Th$_{2}$NiBi$_{2}$F$_{2}$ (P$\bar{4}$m2) was studied in r2SCAN meta-GGA, where its computed band gap equals 0.00 eV.
Within HSE06 hybrid DFT, Ba$_{2}$SrF$_{6}$ (P$\bar{6}$2m) is found to have a computed band gap of 8.35 eV.
rhombohedral TiF$_{3}$ was studied in r2SCAN meta-GGA, where its computed band gap equals 0.21 eV.
Within HSE06 hybrid DFT, NaClO$_{2}$ (C2/c) is found to have a computed band gap of 4.30 eV.